the PtPdSi₂ (010) surface [#26] (11.9 Å film) was studied in MACE-MPA-0 (machine-learned potential), where its surface energy equals 1.75 J/m².

Within PBE, the calcium boride (110) surface [#221] (5.9 Å film) is found to have a surface energy of 2.87 J/m².

Within MACE-MPA-0 (machine-learned potential), the (100) surface of WAs2 [C2/m] (7.9 Å film) is found to have a surface energy of 1.26 J/m².

Within PBE, the cubic zinc monoselenide (110) surface (11.9 Å film) (remark: doubtful: it includes the strain energy of another functional's geometry) is found to have a surface energy of 0.34 J/m². Experiment gives the (110) surface of ZnSe (F-43m) a surface energy of 0.6 J/m² ((110) face, fracture energy, fracture experiments).

the rutile manganese(IV) oxide (100) surface (8.9 Å film) was studied in PW91 (remark: not the ground state), where its surface energy equals 1.02 J/m².

Within r2SCAN, the (100) surface of Sc4AlN5 [C2/m] (9.0 Å film) (remark: doubtful: it includes the strain energy of another functional's geometry) is found to have a surface energy of 3.79 J/m².

the B2 NiMn (110) surface [#221] (4.1 Å film) was studied in PBE (remark: doubtful: it includes the strain energy of another functional's geometry), where its surface energy equals 1.72 J/m².

Within PBEsol, the PtPd₂ (001) surface [#139] (5.9 Å film) (remark: doubtful: it includes the strain energy of another functional's geometry) is found to have a surface energy of 1.94 J/m².

Within MACE-MPA-0 (machine-learned potential), the ScCuS₂ (112̄0) surface [#156] (9.3 Å film) is found to have a surface energy of 0.61 J/m².

Within PBEsol, the RuGe₂ (111) surface [#225] (6.8 Å film) is found to have a surface energy of 0.80 J/m².

Within PBE, the W₂MoSi₄Ge₂ (001) surface [#5] (13.4 Å film) is found to have a surface energy of 1.47 J/m².

the Zn₂CdO₃ (100) surface [#36] (10.2 Å film) was studied in PBE, where its surface energy equals 0.84 J/m².

The (110) surface of MoGeSi [I4mm] (11.6 Å film) was studied in optB88-vdW (remark: doubtful: it includes the strain energy of another functional's geometry), where its surface energy equals 1.98 J/m².

Within PBEsol, the Hf₃Sb₂S₃ (101̄0) surface [#189] (12.5 Å film) is found to have a surface energy of 1.26 J/m².

Within PBEsol, the BiPd (112̄0) surface [#194] (8.5 Å film) is found to have a surface energy of 0.83 J/m².

the Sc₂AlN₃ (110) surface [#139] (4.4 Å film) was studied in PBE, where its surface energy equals 1.04 J/m².